Within transition-state theory on optB88-vdW//r²SCAN+rVV10 (no better than guessing on published processes), the initial uptake of methoxo(methyl)bis(methylcyclopentadienyl)hafnium after the inhibitor 3-hexyne (100 Pa; a full layer wherever it stays) on bare W(110) versus amorphous Si3N4 with surface densities of 4.3 nm⁻² NH2 and 4.3 nm⁻² NH (precursor supplied at 10 Pa) (remark: r2SCAN+rVV10 missed its lab check on sticking probabilities; first steps on ideal surfaces, not a film's selectivity; one patch of a glass that a learned potential made; the slab has a lower form; this approach missed its lab check on selectivity; uptake on W(110) is rough) is found to have a base-10 logarithm of the uptake rate on W(110) relative to Si3N4 at 150 °C of -13.1, a base-10 logarithm of the uptake rate on W(110) relative to Si3N4 at 250 °C of -10.4 and a base-10 logarithm of the uptake rate on W(110) relative to Si3N4 at 350 °C of -8.6.